Calculated properties

When regular network Hf-O bond near the interface of a-InGa₃Zn₂O₈ with an a-HfO₂ overlayer (3.0 Å into the amorphous HfO2 from interface 1, total charge 0, reaction: Hf-O + H2 → Hf-H + H-O) is calculated with RPBE (remark: one path at one site in one model; not checked against measurements), the transition-state energy relative to the isolated neutral site and gas-phase H₂ is 2.14 eV.

We ran DFT-HSE06 on the N_{O}–N_{O} center in low quartz (silicon(IV) oxide) (charge -1, spin 1/2, about C1 symmetry) (remark: HSE06, which gave the structure, may spread the hole too far) and found that its total net spin on nitrogen atoms is 0.95 electrons, its total net spin on oxygen atoms is 0.04 electrons and its total net spin on silicon atoms is 0.01 electrons.

We ran a mean-field microkinetic model on optB88-vdW//rev-vdW-DF2 (worse than guessing on published processes) on thermal ALD of MoSi2 on Si-terminated tetragonal MoSi2(112) from MoF5, then Si2Cl6, then H2 (doses: 10 Pa for 2 s then 100 Pa for 10 s then 100 Pa for 10 s, with 5 s purges) (remark: this model missed its lab check; growth from the precursor alone may be false; saturation is unsure, as dense layers rebuild the surface; unlimited, CVD-like growth from an endless supply of gas, off the film's composition; the outcome rests on a by-product's vapour pressure, which is very unsure) and found that its net Mo GPC at 200 °C is 640 atoms/nm² and its net Si GPC at 200 °C is 0.00 atoms/nm².

When B on N's site in BN (F-43m) (in its lowest form at each charge) is calculated with DD-r2SCAN (remark: not checked against measurements), the lowest eigenvalue of the elastic dipole tensor in charge state -1, with the Fermi level at the VBM (positive for lattice expansion) is 7.7 eV, the median eigenvalue of P_ij for q = -1 and E_F = E_v (positive = lattice expansion) is 14.9 eV and the P_1 in the -1 charge state for E_F = E_v (elastic dipole principal values ordered P_1 ≥ P_2 ≥ P_3, positive for dilatation of the crystal) is 14.9 eV.

When the gas-phase dissociative ionization e⁻ + CHClI2 → CHI2 + Cl⁺ + 2 e⁻ is calculated with ωB97M-V//ωB97X-D3(BJ), the minimum energy thermochemically required for the reaction at 0 K is 16.13 eV.

When interstitial H in amorphous In-Ga-Sn-Zn oxide (In:Ga:Sn:Zn = 2:1:1:2) (charge +1, as a hydroxyl whose O is bonded to Zn at 2.03 Å, Zn at 2.08 Å, Sn at 2.23 Å, with the next O 2.29 Å from H) is calculated with DFT-r2SCAN (remark: a learned potential made the glass; this method's wavenumbers just missed their lab check), the O-H stretching vibration wavenumber without anharmonic correction is 3627 cm-1, the length of the O–H bond is 0.972 Å and the net Bader charge of H is 0.59 e.

When the Na_{Ga} defect in gallium mononitride (charge 0, spin 1, about Cs symmetry, nucleus: Na with 4 N at 2.18 to 2.25 Å, part of the defect, 2.25 Å from the atom with the most spin) is calculated with DD-PBE0 on HSE06 geometries (remark: the isotropic part lacks core polarization), the ²³Na Fermi contact term is -15.8 MHz and the anisotropic HFCC b for Na-23 (A_parallel = a + 2b) is -5.42 MHz.

We ran r2SCAN + T-matrix and Boltzmann transport on the Ca_{Mg} defect in magnesium monoxide (neutral, 1e20 defects/cm³) (remark: this method missed its lab check) and found that its average inverse relaxation time for phonon-defect scattering at 2 THz (mass term only) is 0.041 ns⁻¹, its average inverse relaxation time for phonon-defect scattering at 3 THz (mass term only) is 0.25 ns⁻¹, its average inverse relaxation time for phonon-defect scattering at 4 THz (mass term only) is 1.0 ns⁻¹, its average inverse relaxation time for phonon-defect scattering at 6 THz (mass term only) is 14 ns⁻¹, its average inverse relaxation time for phonon-defect scattering at 8 THz (mass term only) is 50 ns⁻¹ and its average inverse relaxation time for phonon-defect scattering at 12 THz (mass term only) is 12 ns⁻¹.

We ran DFT-HSE06 on missing O atom with 2 H atoms added, near the boundary of amorphous Al₂O₃ on amorphous InGa₃Zn₂O₈ (2.6 Å into the amorphous InGa3Zn2O8 from interface 1) (remark: one site in one model) and found that its net magnetic moment (spin only) in charge state +2 is 0.00 Bohr magnetons.

When non-polar orthorhombic HfO₂ (space group Pbcn) doped with 6.25 cat.% Si (clamped to the polar phase's (001) plane at -2% biaxial strain, in its own lowest orientation, one quasi-random Hf30Si2O64 cell) is calculated with DFT-r2SCAN (remark: not checked against measurements), the energy above the polar Pca2_1 film is -34.8 meV per formula unit.

We ran transition-state theory on rev-vdW-DF2//r2SCAN+rVV10 on the reaction [C4H7O]H* + RuO4 → [C4H7O]ORuO2(OH)* at a full inhibitor layer of butanal (bound by butanal → C4H8O*; 0.9 per nm²) on amorphous Si₃N₄ with 4.3 NH₂ and 4.3 NH per 100 Å² of surface (1.16 nm² cell, gas at 10 Pa) (remark: not checked against measurements; its edge-sharing tetrahedra may be unusually reactive; one patch of a glass that a learned potential made; the slab has a lower form; with estimated vibrations) and found that its Arrhenius activation energy E_a with the adsorbed state as initial state, T = 250 °C is 0.40 eV, its log10 of the rate constant from the adsorbed state in s⁻¹ at 250 °C is 8.8, its common logarithm of the rate coefficient for the reverse process (per second) at 250 °C is -2.3 and its log10 of the fraction of impinging molecules that react at 250 °C is -1.7.

When the B_{C}–P_{Si} center in 4H-carborundum (P6₃mc, No. 186) (in its lowest form at each charge) is calculated with DD-r2SCAN (remark: not checked against measurements), the (+/0) thermodynamic transition level above the valence band edge is 0.34 eV, the shift per unit pressure of the (+1/0) defect level measured from the valence band edge, E_T − E_V is 1 meV/GPa and the d[E_C − ε(+1/0)]/dP is 2 meV/GPa.

When the gas-phase reaction GaH2Et → GaH + C2H6 is calculated with CCSD(T)//PBE0-D3(BJ) (remark: not checked against measurements), the 298 K reaction enthalpy is 37.3 kJ mol⁻¹.

We ran HISS on interstitial molecular H₂ in amorphous InGaZnO₄ quenched at 270 K/ps (remark: a learned potential made the glass; not checked against measurements) and found that its scatter (one standard deviation) among sites beside voids of the barrier for the easiest single jump of H₂ to another position in charge state 0 is 0.50 eV and its spread (1σ) over sites adjacent to voids in the lowest elementary-step barrier for H₂ cleavage into one cation-bound H and a hydroxyl at charge 0 is 0.17 eV.

We ran DFT-HSE06 on N on O's site next to N on O's site in bixbyite In2O3 (Ia-3) (in its lowest form at each charge) (remark: the supercell may bias an open shell's anisotropy; not checked against measurements) and found that its change in defect formation energy at -1.5% volumetric strain under hydrostatic deformation, charge state +2, Fermi level at the VBM is 120 meV, its change in defect formation energy at +1.5% volumetric strain under hydrostatic deformation, charge state +2, Fermi level at the VBM is -120 meV, its E_f(ε) − E_f(0) for charge state q = +2 with E_F at the VBM, biaxial strain ε = -2% in the (001) plane, most favorable orientation is 16 meV, its E_f(ε) − E_f(0) for charge state q = +2 with E_F at the VBM, biaxial strain ε = +2% in the (001) plane, most favorable orientation is -233 meV, its formation enthalpy change of the defect in charge state +2 with uniaxial loading along [110] to -1% strain, preferred orientation, Fermi energy at the valence-band edge is -28 meV and its formation enthalpy change of the defect in charge state +2 with uniaxial loading along [110] to +1% strain, preferred orientation, Fermi energy at the valence-band edge is -47 meV.

When an S atom (in SH; bonded to H, and to Si and Ti of the surface) of reacted H2S (split into SH (on Si and Ti) and H (on Si and Ti)) on bare C54-TiSi2(001) (coverage 0.64 per nm²) is calculated with RPBE ΔSCF on r2SCAN+rVV10 geometries (remark: its lab check passed, but had no case like this; the thin slab distorts; the surface is metastable, as it has a lower form; other products may be lower), the S 2p3/2 core-level binding energy (CLBE, Fermi-level reference, aligned to one measured peak) is 162.51 eV.

We ran DFT-PBEsol on the band of the Ge-H stretch of GeH bonded to three Ge (2 modes per cell) at the reacting site before the step Ge-H* + HfCl4 → Ge-HfCl3* + HCl on Ge(100)-(2×1), with one H on each dimer atom (1.3 nm² cell) (remark: not checked against measurements; rough, from few k-points) and found that its IR band intensity per simulation cell (sum over both field directions parallel to the surface) is 74 km/mol.

We ran LAK on r2SCAN geometries on an O atom (neighbours Ga at 1.85 Å (which has 4 O), Ga at 1.98 Å (5 O), Ga at 2.02 Å (4 O); 2.79 Å from the defect) at an O vacancy holding one H (charge 0; as H on metal; the missing O was bonded to 3 Ga; nearest metals Ga at 1.8 Å, Ga at 2.0 Å, Ga at 2.1 Å, Ga at 3.2 Å and Ga at 3.4 Å) in amorphous Ga₂O₃ (remark: a learned potential made the glass; this form is never the stable one in HSE06) and found that its s-orbital spin population in the atom's PAW sphere is 0.011 electrons and its spin-up minus spin-down p occupancy of the atom's PAW sphere is 0.140 electrons.

When bis(tert-butylimido)bis(dimethylamido)molybdenum adsorbed on a full inhibitor layer of pyridine (bound by pyridine → C5H4N* + ½ H2; 4.5 per nm²) on clean TiN (100) facet (1.78 nm² cell) is calculated with optB88-vdW//r2SCAN+rVV10 (remark: not checked against measurements), the molecular ΔE_ads (negative for binding) is -0.96 eV.

We ran HSE06 + transition-state theory with a kT/h prefactor on a defect-free In-O bonding site near the interface of an a-SiO₂ film on a-InGaZnO₄ (model 2) (0.2 Å into the amorphous SiO2 from interface 2, total charge 0, reaction: In-O + H2O → In-OH + H-O) (remark: one path at one site in one model; the bonds that change differ from those named; not checked against measurements) and found that its log10 k_−1 (k_−1 in s⁻¹, reverse step, ZPE-corrected) at 125 °C is 6.9 and its log10 k_−1 (k_−1 in s⁻¹, reverse step, ZPE-corrected) at 400 °C is 9.6.

When an isolated slab with 6 metal-atom layers built from bulk ferroelectric Pca21 ZrO₂ in the (001) orientation (polar axis c, with 2 × (OH⁻ added on the positive face and H⁺ added on the negative face) per 27 Å² cell, faces named by its polarization as cut) is calculated with HSE06 on r2SCAN+rVV10 geometries (remark: not checked against measurements; the film left that phase as it relaxed, and what it became depends on the search; rough, as the bare film leaves this phase), the reaction energy relative to the bare film per pair of charges added to the surfaces, with uptake of H₂O (negative if favorable) is -2.068 eV.

When the fourth transition state in the aqueous cleavage of the Zr-O bond of Zr(OH)3-OZr(OH)3 (a cluster model of ZrO2) by HF2⁻ (3 further explicit waters, etchant at 1 mol/L, a path on which the metal first binds the new group; at this point: 2 H transfers) is calculated with B3LYP-D4/C-PCM, the r(Zr–O_leaving) is 2.372 Å and the magnitude of the imaginary wavenumber is 642 cm-1.

When Si–N bond cleavage by H2O in the hydrogen-rich nitride or polysilazane cluster model SiH(NH₂)₂-NHSiH₃ in aqueous solution (3 further explicit waters, in pure water, associative path) is calculated with r2SCAN-D4/SMD//B3LYP-D4 (remark: this method missed its lab check), the TS4 Gibbs energy ΔG referenced to the separate reactants at 25 °C (Si–N bond rupture) is 3.3 kJ mol⁻¹ and the Gibbs energy ΔG of the post-reactive complex relative to the reactants at infinite separation (25 °C) is -58.1 kJ mol⁻¹.

We ran rev-vdW-DF2//r2SCAN+rVV10 on the etch step (*Cl)3(*O)(*OH)HfCl → the surface without it + HfCl4(g) (HfCl4 leaving; once the site has reacted with 4 HCl) on clean m-HfO₂(001) (1.06 nm² cell) (remark: not checked against measurements; a lower path may exist; it's only for a move to another site; the saddle may be that of another motion; the surface is metastable, as it has a lower form) and found that its barrier height above an intermediate is 0.40 eV, its E_TS − E_products(ads) is 1.51 eV and its overall energy barrier, desorption included (largest energy rise from any state to any later state) is 2.24 eV.